Q: What does DFT (PBEsol) give for Ta substituting for Sc in Sc2Pt9Ni (P4/mmm) (1 in 4)?
A: The lattice constant a is 3.912 Å, the lattice constant c is 11.72 Å, the mean distance from the doped site to its 12 nearest neighbours is 2.764 Å and the change in volume per atom is -0.063 %.